4H-SiC, As_Si-Ti_Si, 4H polytype, charge 0, spin 1/2, on the hexagonal site of Si and the quasi-cubic site of Si, about Cs symmetry, nucleus: Si with 4 C at 1.83 to 1.90 Å, 3.11 Å from the atom with the most spin, mean of 2 alike / HSE06 hybrid DFT (remark: rough, as it's sensitive to the k-mesh; the isotropic part lacks core polarization) / ²⁹Si principal hyperfine coupling constant (smallest in magnitude) -19.9 MHz / ²⁹Si principal hyperfine coupling constant (intermediate in magnitude) -20.5 MHz / ²⁹Si A-tensor eigenvalue of greatest magnitude -23.7 MHz
β-Ga2O3 in C2/m, #12, N_O-S_O, charge +1, on the O site with 3 Ga at 1.84 to 1.94 Å, atom: N with 1 S at 1.73 Å and 3 Ga at 1.96 to 2.06 Å, part of the defect / PBEsol ΔSCF on r2SCAN geometries (remark: such values missed their lab check) / N 1s core-level binding energy shift relative to substitutional N on the O site in charge state -1 3.14 eV
the reaction Rh(CH2CHCH2)(CO)2* → Rh(CH2CHCH2)(CO)* + CO* on Al/Rh-terminated RhAl(110) precovered with 4.0 C2H5 per nm², 1.01 nm² cell / RPBE//rev-vdW-DF2 (remark: the layer rearranges into a higher form than its reference, and a lower one may exist; the reactant is unbound in this method, so this means little) / barrier height from the adsorbed reactant to the transition state 0.12 eV
amorphous mixed oxide of indium, gallium and zinc in the atomic proportions 2:3:1, O atom (neighbours Ga at 1.89 Å (which has 4 O), Zn at 1.98 Å (4 O), In at 2.13 Å (4 O), Ga at 2.18 Å (5 O); 3.51 Å from the defect) at an O vacancy holding one H (charge 0; as H on metal; the missing O was bonded to 2 In and 2 Ga; nearest metals Ga at 2.0 Å, In at 2.1 Å, Ga at 2.2 Å, In at 2.2 Å and Zn at 3.4 Å) / HSE06 on r2SCAN geometries (remark: not checked against measurements; a learned potential made the glass; it may ionize in a larger cell; this form is never the stable one in HSE06) / Fermi contact coupling A_iso of ¹⁷O -90.0 MHz / principal ¹⁷O hyperfine coupling constant of smallest magnitude -80.0 MHz / intermediate-magnitude principal component of the oxygen-17 hyperfine interaction -81.0 MHz / ¹⁷O hyperfine principal value (largest in magnitude) -109 MHz
zinc-blende GaAs in F-43m, Ir on Ga's site, net spin 2 μB at charge 0 and 3 μB at charge -1 / r2SCAN + one-dimensional multiphonon theory with HSE06 coupling (remark: the spin is unsure; the carrier changes its orbital on the way; other routes probably dominate; such values missed their lab check badly, and real capture can be far faster) / electron capture cross section by direct multiphonon emission at 300 K for the defect in charge state 0 2e-16 cm²
cubic ZnS (F-43m) with Br on 3.12% of the S sites (8.0×10²⁰ cm⁻³), periodic array of neutral dopants, at the undoped r2SCAN lattice, no spin-orbit coupling / LAK on r2SCAN geometries (remark: not checked against measurements) / E_F − E_C (rigid-band approximation, undoped host at the same electron concentration) 0.923 eV / density of states at E_F with the host bands unperturbed and E_F shifted to give the same electron concentration 3.3e+21 per eV per cm³
Y-doped tetragonal (P42/nmc) HfO2 with Y on 6.25% of cation sites and compensating vacancies on 1.56% of O sites, epitaxially strained to the (001) plane of the polar phase at -1% biaxial strain, in its own lowest-energy orientation, single Hf30Y2O63 SQS / DFT (PBEsol) (remark: the same calculation in r2SCAN+rVV10 missed its lab check) / energy relative to the polar orthorhombic Pca2_1 film 39.6 meV per formula unit
MoF6 adsorbed at the bare (10-10) facet of AlN, molecular adsorption, coverage 1.08 nm⁻² / r2SCAN+rVV10 (remark: the program warned about an electronic state; the gap nearly closes, so it's sensitive to the cell and method; at best metastable, as a reacted form is lower in r2SCAN+rVV10) / surface deformation energy 0.68 eV / deformation energy of the adsorbate 1.36 eV / adsorbate-surface interaction energy relative to the deformed fragments -4.89 eV / adsorption energy contribution from nonlocal vdW correlation -0.28 eV
beta-Si3N4, S_N, 1 × 10²⁰ cm⁻³ defects of charge -1 at the N(2c) site on the C_3 axis, excluding scattering by free carriers / r2SCAN + T-matrix and Boltzmann transport (remark: this method missed its lab check on dopants that give free carriers; this method makes the pure crystal's conductivity far too high) / average phonon-defect relaxation rate 1/τ at 2 THz, mass mismatch only 0.055 ns⁻¹ / average phonon-defect relaxation rate 1/τ at 3 THz, mass mismatch only 0.40 ns⁻¹ / average phonon-defect relaxation rate 1/τ at 4 THz, mass mismatch only 0.91 ns⁻¹ / average phonon-defect relaxation rate 1/τ at 6 THz, mass mismatch only 11 ns⁻¹ / average phonon-defect relaxation rate 1/τ at 8 THz, mass mismatch only 44 ns⁻¹ / average phonon-defect relaxation rate 1/τ at 12 THz, mass mismatch only 25 ns⁻¹
yttrium- and hydrogen-doped tetragonal ZrO2 (space group P42/nmc) with Y on 3.12% of the cation sites and H on 1.56% of the anion sites, zero stress, one Zr31YO63H special quasirandom structure (SQS) / HSE06 on r2SCAN+rVV10 geometries (remark: not checked against measurements) / highest occupied electronic level measured from that of the polar Pca2_1 structure, with energies lined up at the anions 0.03 eV / conduction band edge relative to that of the polar Pca21 phase, with levels aligned at the anions 0.05 eV
AuAl2 in Fm-3m, #225, Si_Al, rich limits from the elemental reference phases or the onset of spontaneous vacancy formation, neglecting secondary compound phases / RPBE on r2SCAN geometries (remark: not checked against measurements) / solution energy of Si under Au-rich conditions, relative to bulk Si 0.32 eV / solution energy of Si under Al-rich conditions, relative to bulk Si 0.94 eV
amorphous GaZnO_x (Ga/Zn = 1/5), Zn atom (neighbours O at 1.90, 1.91 and 1.98 Å; nearest metal Zn at 3.03 Å; 3.19 Å from the defect) at interstitial H (charge +1; as a hydroxyl; nearest metals Zn at 2.5 Å, Zn at 2.6 Å, Zn at 2.6 Å, Zn at 2.7 Å and Zn at 2.7 Å) / LAK ΔSCF on r2SCAN geometries (remark: not checked against measurements; a learned potential made the glass; includes a lasting rearrangement of the glass; without the cell's charged background, about 0.2 eV higher per unit of positive charge) / core-electron binding energy shift ΔCEBE of Zn 2p from the Zn mean in the defect-free film 0.74 eV
the reaction Co(tmeda)Cl2* → Co(CH3N(CH2)CH2CH2N(CH3)CH3)Cl2* + H* on Si-terminated CoSi2(111), tmeda: tetramethylethylenediamine / rev-vdW-DF2 (remark: this method puts whole depositions too far uphill) / reaction energy at infinite separation of the adsorbed species 0.00 eV
bare Ru(0001) slab, C atom (bonded to 3 H and Hf, and to 3 Ru of the surface) of intact adsorbed Hf(MeCp)2Me(OMe), θ = 0.63 nm⁻² / PBEsol ΔSCF on r2SCAN+rVV10 geometries (remark: not checked against measurements; partly dissociated, with a bond stretched by over 18%; at best metastable, as a reacted form is lower) / core-level C 1s binding-energy shift (relative to C bonded to 3 H and Hf in gaseous Hf(MeCp)2Me(OMe), after adding the adsorbate-free surface's work function) 1.66 eV
a-InGaZnO4 obtained at a quenching rate of 3 K ps⁻¹, Zn atom (bonded to 4 O; 2.18 Å from the defect) at an O vacancy (charge 0; the missing O was bonded to 2 In and 2 Zn; nearest metals In at 1.9 Å, In at 1.9 Å, Zn at 2.2 Å, Zn at 2.3 Å and Ga at 3.4 Å) / LAK on r2SCAN geometries (remark: such values missed their lab check; a learned potential made the glass) / ⁶⁷Zn NQCC (C_Q) -25.5 MHz
reaction of adsorbed Ni(tmeda)Cl2 with adsorbed Al(CH3)2 to give adsorbed Ni(tmeda)Cl and adsorbed Al(CH3)2Cl on Al-terminated NiAl(100), tmeda: tetramethylethylenediamine / harmonic transition-state theory on r2SCAN+rVV10//rev-vdW-DF2 (remark: the same calculation in rev-vdW-DF2 missed its lab check on barriers; the barrier may be far too high, as the path may not begin at the reactant's lowest pose; only an estimate, as no saddle converged) / log10 of the forward reaction rate per site in s⁻¹ at unit coverages and 200 °C 2.2 / log10 of the forward reaction rate per site in s⁻¹ at unit coverages and 300 °C 4.1 / log10 of the forward reaction rate per site in s⁻¹ at unit coverages and 400 °C 5.5 / log10 of the backward rate constant in site⁻¹ s⁻¹ at 300 °C and unit coverages 3.9
MoSi2 in P6222, C40 structure, in shear on (0001) along [-12-10], other stresses relaxed / r2SCAN meta-GGA (remark: treated as a metal, though r2SCAN gives it a small gap) / d(Mo–Si) of the most stretched bond at shear strain γ = 22.8% 2.756 Å / d(Mo–Si) of the most stretched bond at shear strain γ = 24.5% 2.648 Å
amorphous mixed oxide of indium, gallium and zinc in the atomic proportions 10:1:1, In atom (bonded to 6 O; 2.73 Å from the defect) at two interstitial H from a split H2 (charge 0; as one H on metal and a hydroxyl; the metals nearest to either H are In at 1.9 Å, In at 2.0 Å, In at 2.5 Å, In at 2.6 Å and In at 2.7 Å) / HSE06 on r2SCAN geometries (remark: such values missed their lab check, which had only other elements; a learned potential made the glass) / C_Q(¹¹⁵In) 247 MHz
Mo(CO)2(NO)* → Mo(CO)2* + NO* on Mo(110) / RPBE//rev-vdW-DF2 (remark: the barrier may be far too high, as the path may not begin at the reactant's lowest pose; no saddle, as the path falls straight to the products) / ΔE_max of the proposed path vs. adsorbed reactant 0.73 eV
amorphous InGaO_x (In/Ga = 1/2), Ga atom (bonded to 5 O; 3.07 Å from the defect) at interstitial H (charge -1; as H on metal; nearest metals Ga at 1.6 Å, Ga at 2.2 Å, Ga at 2.6 Å, In at 2.8 Å and Ga at 3.1 Å) / r2SCAN meta-GGA (remark: such values missed their lab check; a learned potential made the glass; usually not the lowest form at this charge) / ⁷¹Ga QCC (C_Q) -14.9 MHz / electric-field-gradient (EFG) asymmetry η 0.61
Si0.5Ge0.5(100)-(2×1) surface, each dimer atom capped by one Cl, etch step (*Ge)(*Si)GeCl2 + Cl(g) → (*Si)GeCl3 + *Ge• (Cl• breaking the Ge-Ge back bond; once the site has reacted with 1 Cl2), at a site where one Ge atom starts bonded to Cl at 2.18, Cl at 2.27, Si at 2.44, Ge at 2.53 Å, 1.22 nm² cell / HSE06-D3(BJ)//r2SCAN+rVV10 with a ωB97M-V cluster correction (remark: r2SCAN+rVV10 missed its lab check on barriers; includes the strain of a crowded layer; one random arrangement of the alloy; semilocal DFT tends to lower or remove radicals' barriers; the saddle may be that of another motion; without the halogen atom's spin-orbit coupling) / E_TS relative to the separated reactants -0.12 eV
Mo2C in Pbcn, #60, Au impurity, rich limits from the elemental reference phases or the onset of spontaneous vacancy formation, neglecting secondary compound phases / optB86b-vdW on r2SCAN geometries (remark: not checked against measurements) / equilibrium interstitial diffusion activation energy Q in the Mo-rich limit, measured from its lowest-energy site 4.46 eV / equilibrium interstitial diffusion activation energy Q in the C-rich limit, measured from its lowest-energy site 4.74 eV
MgZnO2 in Pmc2_1, #26, Ta_Mg, ordered alloy / HSE06 hybrid DFT / zero-phonon line for hole capture in charge state +2 3.13 eV / Franck-Condon shift d_FC for capture of a hole by a center of charge +2 1.25 eV / mean phonon energy E_ph for capture of a hole by the +2 charge state 72 meV / lower-bound estimate of the Huang–Rhys parameter S for hole trapping in charge state +2 17.4 / classical barrier for nonradiative hole capture in charge state +2 0.71 eV / vertical emission energy for radiative hole capture by the +2 state 1.88 eV
amorphous mixed oxide of indium, gallium and zinc in the atomic proportions 1:4:1, Ga atom (bonded to 4 O; 3.08 Å from the defect) at interstitial H (charge -1; as H on metal; nearest metals Zn at 1.7 Å, Zn at 1.7 Å, Ga at 2.6 Å, Ga at 3.1 Å and In at 3.3 Å) / r2SCAN meta-GGA (remark: such values missed their lab check; a learned potential made the glass; usually not the lowest form at this charge) / ⁷¹Ga QCC (C_Q) 17.5 MHz / electric-field-gradient (EFG) asymmetry η 0.66
Al2SbAs in P-4m2, #115, Ba_Al, ordered alloy / DD-RSH-CAM (remark: this method missed its lab check) / q_max (stable charge states) 1 e / lowest stable charge state -1 e
amorphous InZnO_x (In/Zn = 5/1), In atom (bonded to 5 O; 3.22 Å from the defect) at an O vacancy holding one H (charge +1; as H on metal; the missing O was bonded to 2 In and 1 Zn; nearest metals Zn at 1.9 Å, In at 2.2 Å, In at 2.6 Å, Zn at 2.7 Å and In at 3.3 Å) / HSE06 on r2SCAN geometries (remark: such values missed their lab check, which had only other elements; a learned potential made the glass; includes a lasting rearrangement of the glass) / C_Q(¹¹⁵In) -117 MHz
Pb2ZrTiO6 in R3m, #160, Cr_i, each chemical potential set to the energy per atom of the pure element / HSE06 hybrid DFT (remark: a lower state may be missing; an unsure finite-size correction; a hybrid suits this metal reservoir poorly; not checked against measurements) / ΔE_f(q = +5) with the Fermi energy at the VBM -7.17 eV
the reaction HCOOH* → COOH* + H* on Ir(211) precovered with 9.1 CO per nm², 1.09 nm² cell / rev-vdW-DF2 (remark: this method missed its lab check on clean surfaces' barriers) / barrier height from the adsorbed reactant to the transition state 0.73 eV / reverse reaction barrier with respect to separately adsorbed products 1.15 eV
As2Se3 in C2/m, #12, Cd_As, 4i site, CN = 6 (Se), mean d = 2.68 Å / r2SCAN+rVV10 with HSE06 band edges (remark: a further charge may be stable; this method missed its lab check) / q_max (stable charge states) 0.00 e / lowest stable charge state -1 e
α-cristobalite SiO2 cut along the (101) plane and hydroxylated to 4.9 Q³ Si–OH groups per nm², etch step (*NH)2(*O)SiF + H(g) → (*NH)2SiHF + *O• (H• breaking the Si-O back bond, from the Si side; NH in place of two of the site's O neighbours), simulation cell of 1.63 nm² / r2SCAN+rVV10 / pre-reaction highest occupied energy level of the slab with respect to vacuum -7.32 eV / E_LUMO − E_vac of the slab before reaction -1.47 eV / change in outward dipole moment per cell from the initial surface to the adsorbed products 0.08 e Å
polar orthorhombic (Pca21) ZrO2 with Sc on 6.25% of the cation sites and W on 3.12% of the cation sites, stress-free, one quasi-random Zr29Sc2WO64 cell, uniform polarization reversal through the tetragonal structure / r2SCAN meta-GGA (remark: not checked against measurements) / ferroelectric switching energy barrier 40.7 meV per formula unit / energy offset of the reversed-polarization state from the starting state, without dopant migration -0.8 meV per formula unit / spontaneous polarization P_s (half the switched charge along c) 50.8 μC/cm²
amorphous Ga-Zn oxide (Ga:Zn = 1:1), O atom (bonded to 1 Ga and 2 Zn at 1.87 to 1.99 Å), defect-free, quenched sample 5 / HSE06 on r2SCAN geometries (remark: such values missed their lab check; a learned potential made the glass) / C_Q(¹⁷O) -4.51 MHz